Computed values

1. Mg6AlSn (P-6m2, No. 187), biaxial ε_∥ = +1.5%, (11-20) plane: PBE D(E) averaged from about 0.2 eV below to about 0.2 eV above E_F 0.387 states/eV per atom, ΔE vs. the undeformed cell 2.326 meV/atom, half-trace of the in-plane stress tensor (compression negative) 1.077 GPa
2. InNbCSn (P3m1, No. 156), at 0.5 GPa: r2SCAN D(E) averaged from about 0.2 eV below to about 0.2 eV above E_F 0.430 states/eV per atom, average Fermi velocity 3.770 10⁵ m/s
3. Hf2V2CN3 (C2/m), +3% biaxial strain in the (100) plane: PBE D(E) averaged from about 0.2 eV below to about 0.2 eV above E_F 0.604 states/eV per atom, ΔE vs. the undeformed cell 29.50 meV/atom, half-trace of the in-plane stress tensor (compression negative) 14.06 GPa
4. ScWPt2 (Amm2): AM05 D(E) averaged from about 0.2 eV below to about 0.2 eV above E_F 0.481 states/eV per atom, average Fermi velocity 2.916 10⁵ m/s
5. RhSn (P213, No. 198), +1% strain along [110], no Poisson relaxation: LDA (remark: doubtful) D(E) averaged from about 0.2 eV below to about 0.2 eV above E_F 0.238 states/eV per atom
6. rock-salt titanium nitride (Fm-3m, No. 225), biaxial ε_∥ = +1.5%, (110) plane: PBE D(E) averaged from about 0.2 eV below to about 0.2 eV above E_F 0.440 states/eV per atom, average Fermi velocity 6.775 10⁵ m/s, ΔE vs. the undeformed cell 7.472 meV/atom, half-trace of the in-plane stress tensor (compression negative) 8.197 GPa
7. Mn2NiGaN (P4/mmm, No. 123), +3.6% [001]/[100] shear strain: vdW-DF-cx D(E) averaged from about 0.2 eV below to about 0.2 eV above E_F 0.569 states/eV per atom, spin polarization near the Fermi level -3.07 %, maximum atom-resolved spin moment 1.603 Bohr magnetons, ΔE vs. the undeformed cell 2.690 meV/atom, shear stress component 2.324 GPa
8. NaAlSi (P4/nmm), +1% biaxial strain in the (110) plane, other dimensions held: LDA D(E) averaged from about 0.2 eV below to about 0.2 eV above E_F 0.141 states/eV per atom, ΔE vs. the undeformed cell 1.154 meV/atom, half-trace of the in-plane stress tensor (compression negative) 0.923 GPa
9. Ti2Ru4IrAl3 (P4mm, No. 99), biaxial ε_∥ = -1.6%, (001) plane: PBEsol D(E) averaged from about 0.2 eV below to about 0.2 eV above E_F 0.453 states/eV per atom, ΔE vs. the undeformed cell 10.14 meV/atom, half-trace of the in-plane stress tensor (compression negative) -7.316 GPa
10. LaVZn2 (P4/mmm, No. 123), using the LaMnZn2 cell parameters: PBEsol (remark: doubtful) D(E) averaged from about 0.2 eV below to about 0.2 eV above E_F 1.108 states/eV per atom
11. Sr2NbTiO6 (I4/m, No. 87): optB88-vdW D(E) averaged from about 0.2 eV below to about 0.2 eV above E_F 0.217 states/eV per atom
12. Ag2CuSn (Pmn21, No. 31), +6.75% [001]/[100] shear strain: PBEsol D(E) averaged from about 0.2 eV below to about 0.2 eV above E_F 0.263 states/eV per atom, ΔE vs. the undeformed cell 8.750 meV/atom, shear stress component 2.447 GPa
13. PbSnNF, two-dimensional structure, isotropic in-plane strain of -2.4%: WC (remark: doubtful: it relaxed to a cell whose proportions differ from the given one's by over 8%) D(E) averaged from about 0.2 eV below to about 0.2 eV above E_F 0.479 states/eV per atom, ΔE vs. the undeformed cell 6.970 meV/atom, avg. in-plane σ_2D (tension > 0) -1.329 N/m
14. YCu2Lu (Fm-3m, No. 225): r2SCAN D(E) averaged from about 0.2 eV below to about 0.2 eV above E_F 0.501 states/eV per atom, average Fermi velocity 5.773 10⁵ m/s, modulus of rigidity (Hill average) 39.49 GPa, E_VRH 101.7 GPa, elastic stiffness c11 132.2 GPa, elastic stiffness c12 53.75 GPa
15. NaCu2 (Fd-3m), on the lattice of NaAg2: LDA D(E) averaged from about 0.2 eV below to about 0.2 eV above E_F 0.326 states/eV per atom, modulus of rigidity (Hill average) 17.85 GPa, E_VRH 35.58 GPa, elastic stiffness c11 35.41 GPa, elastic stiffness c12 -0.03 GPa, elastic stiffness c44 17.94 GPa
16. platinum monogermanide (F-43m, No. 216): r2SCAN+rVV10 D(E) averaged from about 0.2 eV below to about 0.2 eV above E_F 0.405 states/eV per atom, average Fermi velocity 9.872 10⁵ m/s, elastic stiffness c11 118.4 GPa, elastic stiffness c12 119.7 GPa, elastic stiffness c44 -4.09 GPa